* β-gallium sesquioxide, vanadium-on-Ga substitution, 6-coordinate Ga site, mean Ga–O bond length 2.00 Å, spin-only moments 1 μB (charge +1) and 2 μB (charge 0): HISS (remark: the host also self-traps holes; such values missed their lab check) vertical emission energy if radiative (hole capture at charge 0) 1.44 eV, vertical photoionization energy (hole release from charge +1) 3.67 eV
* Cl loss from MoO2Cl2* to give MoO2Cl* and Cl* on the Si-terminated (112) facet of tetragonal-phase MoSi2 already covered by 4.8 Cl adatoms per nm², A = 1.24 nm²: rev-vdW-DF2 (remark: this method missed its lab check on clean surfaces' barriers; the surface itself rearranges; the layer rearranges into a higher form than its reference, and a lower one may exist; no saddle, as the path falls straight to the products; the top lies below the separated reactants or products) energy of the proposed path's top above the adsorbed reactant -0.06 eV, energy of the proposed path's top relative to the gas-phase reactant -2.19 eV
* amorphous indium zinc oxide with an atomic In:Zn ratio of 5:1, O atom (bonded to 2 In and 2 Zn; 3.19 Å from the defect) at an O vacancy (charge +2; the missing O was bonded to 2 In and 1 Zn; nearest metals Zn at 2.3 Å, In at 2.3 Å, In at 2.5 Å, Zn at 3.0 Å and Zn at 3.1 Å): r²SCAN (remark: not checked against measurements; a learned potential made the glass; without the cell's charged background, about 0.2 eV higher per unit of positive charge; with the core hole its sign may differ) initial-state O 1s binding-energy shift (relative to its element's mean in the defect-free film) -0.47 eV, initial-state O 1s binding-energy shift (relative to the same atom without the defect) 0.21 eV
* one Cr adatom at the A step of Ru(0001), the step with a square microfacet: transition-state theory on PBEsol (remark: the same calculation in r2SCAN+rVV10 missed its lab check on barriers; functionals disagree on its spin) rate per path of hopping on the terrace (25 °C) 1.1e+06 s⁻¹, rate per path of hopping on the terrace (100 °C) 2.7e+07 s⁻¹, rate per path of hopping on the terrace (250 °C) 1.1e+09 s⁻¹, rate per path of hopping on the terrace (400 °C) 8.3e+09 s⁻¹
* reaction Al(N(CH3)2)2* → Al(N(CH3)2)* + N(CH3)2* on Al-terminated D023-ZrAl3(110): optB88-vdW//rev-vdW-DF2 (remark: this method puts whole depositions too far uphill) reaction energy (each species adsorbed separately) 0.06 eV
* 16-formula-unit rock-salt MgO supercell with 4 Ga_Mg and 2 V_Mg, most stable configuration found, cell and ions fully relaxed, C2/m symmetry: r²SCAN+rVV10 (remark: not checked against measurements) share of O in the valence band edge 0.95
* a-SiO2 (4.1 OH/nm²), band of the antisymmetric C-H stretch of CH3 bonded to C (2 modes per cell) at the reacting site after the step O-H* + SiMe3(OEt) → O-SiMe2(OEt)* + CH4, simulation cell of 1.5 nm²: GGA-PBEsol (remark: such values missed their lab check in r2SCAN+rVV10; one small patch, and a learned potential made the glass; the product may have lower forms) harmonic wavenumber (intensity-weighted mean) 3039 cm-1
* a-In–Ga–Zn–O with cation ratio In:Ga:Zn = 3:2:1, O atom (of a hydroxyl; neighbours In at 2.23 Å (which has 6 O), In at 2.27 Å (6 O), In at 2.27 Å (6 O); H at 0.972 Å; 0.97 Å from the defect) at interstitial H (charge -1; as a hydroxyl; nearest metals In at 2.6 Å, In at 2.6 Å, Ga at 2.7 Å, In at 2.7 Å and Ga at 3.0 Å): r²SCAN (remark: not checked against measurements; a learned potential made the glass; it may ionize in a larger cell; metals trap two of the electrons, and in HSE06 such forms are almost never as stable as charge +1; without the cell's charged background, about 0.2 eV higher per unit of positive charge; with the core hole its sign may differ) initial-state O 1s binding-energy shift (relative to its element's mean in the defect-free film) 0.71 eV, initial-state O 1s binding-energy shift (relative to the same atom without the defect) 0.58 eV
* amorphous gallium zinc oxide with an atomic Ga:Zn ratio of 1:1, O atom (bonded to 1 Ga and 3 Zn; 3.39 Å from the defect) at an O vacancy (charge +2; the missing O was bonded to 1 Ga and 2 Zn; nearest metals Zn at 1.9 Å, Ga at 2.4 Å, Zn at 2.4 Å, Ga at 2.7 Å and Zn at 2.8 Å): LAK on r²SCAN geometries (remark: such values missed their lab check; a learned potential made the glass) quadrupole coupling C_Q of ¹⁷O -3.47 MHz
* NO on Cp-precovered Rh(111) (1.9 Cp/nm²), A = 1.57 nm²: rev-vdW-DF2 (remark: this method missed its lab check on clean surfaces; the clean surface's cell may differ in width) change in adsorption energy from the clean surface (positive if weaker) -0.11 eV
* reaction of H3O⁺(aq) with the SiGe model cluster GeH3-SiH3 that hydrolyzes the Ge–Si bond, explicit solvation +3 H2O, 1 M etchant, an alternative to the best path found, dissociative: LC-ωPBE-D3(BJ)/SMD//B3LYP-D4 (remark: this method missed its lab check; rough, as a constrained structure stands in for a saddle; ωB97M-V's barriers for Ge and SiGe are far above those from measured etch rates) Gibbs energy barrier at 25 °C (largest rise from the reactants or any minimum reached first) 212.7 kJ/mol
* reaction CH3CCCCH2* → CH3CC* + CH2C* on Al/Rh-terminated RhAl(110) precovered with 4.9 AlCl per nm², A = 1.01 nm²: RPBE//rev-vdW-DF2 reverse activation barrier from the separately adsorbed products 0.99 eV, energy of the transition state less that on the clean surface, both relative to the gas 1.00 eV
* aqueous Sc-O scission with F⁻ as the etching species (Sc(OH)2(H2O)-OSc(OH)2(H2O) cluster for Sc2O3), 3 additional explicit waters, etchant concentration 1 mol/L, via initial coordination of the entering group to the metal: ωB97M-V/SMD//B3LYP-D4 (remark: this method missed its lab check; the metal has fewer neighbors than in many solids, so may react far more easily than its film; the metal may hold too few waters; ωB97M-V's barriers on metals are below measured ones; forms with a further bridge, which can be much lower, were left out) gas-phase electronic part of the Gibbs energy barrier at 25 °C 49.5 kJ/mol, continuum solvation part of the Gibbs energy barrier at 25 °C 1.4 kJ/mol, zero-point part of the Gibbs energy barrier at 25 °C -16.3 kJ/mol, thermal enthalpy part of the Gibbs energy barrier at 25 °C 2.1 kJ/mol, entropic (-TΔS) part of the Gibbs energy barrier at 25 °C -5.4 kJ/mol
* gas-phase addition Nb((CH3)3CN)(N(CH3)2)3 + BH3 → NbH(BH2NC(CH3)3)(N(CH3)2)3: PW6B95-D3(BJ)//ωB97X-D3(BJ) (remark: not checked against measurements; part of the path wasn't followed, so the barrier may be higher; a lower saddle may exist) transition-state enthalpy at 298 K (relative to the separated reactants, singlet path, step 2 of 2) -92.7 kJ/mol
* hafnium zirconate (Pc), Y–Y defect pair (Y_Hf–Y_Zr), polar orthorhombic phase, Hf and Zr in alternate (001) planes, charge -1, spin 1/2, about C1 symmetry, nucleus: Y with 7 O at 2.20 to 2.34 Å, part of the defect, 3.9 Å from the atom with the most spin: DD-PBE0 on HSE06 geometries (remark: this charge is never the stable one; the isotropic part lacks core polarization) isotropic ⁸⁹Y hyperfine coupling a 0.56 MHz, axial ⁸⁹Y hyperfine coupling b (A∥ = a + 2b) -0.04 MHz
* cubic Al3InP4 (P-43m), Cu-on-Al substitution, ordered alloy: DD-RSH-CAM (remark: this method missed its lab check) highest stable charge 0.00 e, lowest stable charge -2 e
* cubic gallium(III) antimonide (F-43m), F_i at the 90° Ga-core Shockley partial, Burgers vector 1/6⟨112⟩, line along ⟨110⟩, glide plane (111), core structure: glide set, with the double-period reconstruction, one defect per 17.3 Å of line: HSE06 on r²SCAN geometries (remark: the same calculation in r2SCAN missed its lab check in Si; depends on the cell, as carriers may sit on the other dislocation; an electronic state is unsure) binding energy to the dislocation (positive if they attract, Fermi level at mid-gap, charge 0 at the core and -1 in the bulk) 1.10 eV, binding energy to the dislocation (positive if they attract, charge -1) 0.13 eV
* β-Si3N4(0001) surface with 6.0 NH2/nm² and 6.0 NH/nm², reaction N-SiHCl2* + NH2 → N-SiHCl(NH2)* + Cl (ligand's substitution by a radical; following N-H* + SiHCl3 → N-SiHCl2* + HCl; the grafted Si is bonded to one NH of the surface), surface supercell of 1.50 nm²: transition-state theory on r²SCAN+rVV10 (remark: not checked against measurements; a barrierless path may exist; a higher saddle may lie on the way; a lower path may exist; an electron probably moves on adsorption; the products lie above the transition state; the surface has already gained unpaired spins) log10 of the rate constant of crossing the barrier in s⁻¹ (from the adsorbed state, 100 °C) -1.0, log10 of the rate constant of crossing the barrier in s⁻¹ (from the adsorbed state, 200 °C) 2.1, log10 of the rate constant of crossing the barrier in s⁻¹ (from the adsorbed state, 300 °C) 4.1, log10 of the rate constant of crossing the barrier in s⁻¹ (from the adsorbed state, 400 °C) 5.5
* the reaction Ni(Me-amd)2* → Ni(CH3NC(CH3)NCH2)(Me-amd)* + H* on Al/Ni-terminated NiAl(110) precovered with 2.4 Me-amd per nm², 1.64 nm² cell, Me-amd: N,N'-dimethylacetamidinate: harmonic transition-state theory on rev-vdW-DF2 (remark: this method missed its lab check on clean surfaces' barriers; an adsorbed state may be short-lived; may be too fast, as any rise to the separated fragments isn't counted) log10 of the forward rate constant in s⁻¹ (200 °C) 1.4, log10 of the forward rate constant in s⁻¹ (300 °C) 3.3, log10 of the forward rate constant in s⁻¹ (400 °C) 4.7
* gas-phase dissociation TiCl4(py)⁻ → TiCl3(py) + Cl⁻, py: pyridine: ωB97M-V//ωB97X-D3(BJ) (remark: not checked against measurements; far from the other functionals) dissociation energy at 0 K 2.04 eV
* MoO2I2(ads) on I-precovered Mo(321) with an I areal density of 5.4 × 10^14 cm⁻², A = 1.11 nm²: optB88-vdW//rev-vdW-DF2 (remark: the same calculation in rev-vdW-DF2 missed its lab check on clean surfaces; the layer rearranges into a higher form than its reference, and a lower one may exist; it may split as it lands) change in adsorption energy from the clean surface (positive if weaker) 3.10 eV
* CoCp(CO)2 adsorbed on hydroxylated wurtzite ZnO(0001), with 5.6 bridging OH per nm², intact molecule, surface coverage 0.92 nm^-2: r²SCAN+rVV10 (remark: the slab has an unscreened polarization field; a bond of the surface opens) shortest bond from adsorbate Co to surface Zn 2.53 Å, shortest bond from adsorbate O to surface Zn 2.00 Å, shortest bond from adsorbate C to surface O 1.30 Å, largest change in Co-C bond length on adsorption 0.195 Å, largest change in C-O bond length on adsorption 0.127 Å, largest change in C-C bond length on adsorption -0.018 Å
* a-In–Ga–Zn–O with cation ratio In:Ga:Zn = 5:1:3, O atom (bonded to 3 In and 1 Ga; 3.99 Å from the defect) at an O vacancy (charge 0; the missing O was bonded to 2 In and 2 Zn; nearest metals Zn at 1.5 Å, In at 1.9 Å, In at 2.0 Å, Zn at 2.9 Å and Zn at 3.5 Å): HSE06 on r²SCAN geometries (remark: such values missed their lab check; a learned potential made the glass; the structure isn't a minimum in HSE06) quadrupole coupling C_Q of ¹⁷O 2.89 MHz
* adsorbate-free Sc2O3(111) (bixbyite), reaction Sc* + CH3COOH(g) → Sc(CH3COO)* + H* (on O) at a top Sc atom (originally bonded to 5 O), cell area 1.67 nm²: ωB97M-V//r²SCAN+rVV10 (remark: not checked against measurements; a state may be metastable) reaction energy of the ligand's uptake -2.49 eV
* GeSe (amorphous), reaction Ge-Se + H2O → Ge-OH + H-Se of one molecule with one Ge-Se bond, at one Ge–Se–Ge linkage of 94°, 2.4 Å breaking bond selected for a low-energy final state, target Ge bonded to 4 Se, leaving Se to 2 Ge: transition-state theory on r²SCAN+rVV10 (remark: not checked against measurements; a learned potential made the glass; a higher saddle may lie on the way; no tunnelling or back reaction) log10 of the prefactor in s⁻¹ (including the zero-point term, 900 °C) 12.3
* amorphous In-Zn oxide (In:Zn = 1:1), Zn atom (bonded to 4 O; 3.33 Å from the defect) at an O vacancy with one H 2.0 Å away (charge -1; as H on metal; the missing O was bonded to 3 In and 1 Zn; the metals nearest to the vacant site are Zn at 1.5 Å, In at 2.0 Å, In at 2.3 Å, In at 2.8 Å and In at 3.0 Å): LAK on r²SCAN geometries (remark: such values missed their lab check; a learned potential made the glass; it may ionize in a larger cell; metals trap two of the electrons, and in HSE06 such forms are almost never as stable as charge +1) quadrupole coupling C_Q of ⁶⁷Zn -17.2 MHz
* A-type lanthanum sesquioxide, Al–O defect pair (Al_La–O_i), charge +1, spin 1/2, about C1 symmetry, nucleus: O with 1 O at 1.34 Å and 3 La at 2.57 to 3.18 Å, part of the defect and with the most spin: HSE net p spin on the atom (in its PAW sphere) 0.485 electrons
* EtOH adsorbed on Pt(111), with a quarter layer of O in fcc hollows (2×2), intact molecule, surface coverage 0.94 nm^-2: r²SCAN+rVV10 deformation energy of the surface 0.06 eV, deformation energy of the adsorbate 0.04 eV, interaction energy of the deformed adsorbate and surface -0.98 eV, nonlocal dispersion term of the adsorption energy -0.36 eV
* Si substituting for Cu at the Σ5 (210)[001] symmetric tilt grain boundary in fcc Cu, one Si atom per 0.14 nm² of boundary, pulled along its normal at 0 K with the lateral lattice held, 30-site bicrystal 3.6 Å across at its narrowest with boundaries 12 Å apart: r²SCAN (remark: not checked against measurements; usually a few % past an instability) ideal tensile strength (the highest normal stress) 17.4 GPa
* H2(ads) → 2 H(ads) on Al/Ir-terminated IrAl(110), Cl precoverage 8.8 nm⁻², A = 1.02 nm²: r²SCAN+rVV10//rev-vdW-DF2 (remark: the same calculation in rev-vdW-DF2 missed its lab check on clean surfaces' barriers; the barrier may be too low, as DFT didn't follow the whole path) activation barrier from the adsorbed reactant 1.44 eV, energy of the transition state relative to the gas-phase reactant 1.39 eV
* diffusion of the Si vacancy along the coincidence interface of tetragonal MoSi2(110) with TiN(001), matched at 6:12 surface cells, rotated by 1.7°, TiN strained by 2.7% and -3.8%: GGA-PBEsol (remark: the same calculation in r2SCAN missed its lab check; an idealized interface) migration barrier in the easiest direction minus the bulk's, plus the segregation energy -1.28 eV
* amorphous In-Ga oxide (In:Ga = 1:1), O atom (bonded to 2 In and 1 Ga; 3.06 Å from the defect) at an O vacancy with one H 3.7 Å away (charge -1; as H on metal; the missing O was bonded to 1 In and 2 Ga; the metals nearest to the vacant site are In at 1.5 Å, In at 2.0 Å, In at 2.4 Å, In at 3.3 Å and Ga at 3.3 Å): LAK on r²SCAN geometries (remark: such values missed their lab check; a learned potential made the glass; it may ionize in a larger cell; metals trap two of the electrons, and in HSE06 such forms are almost never as stable as charge +1) quadrupole coupling C_Q of ¹⁷O 4.91 MHz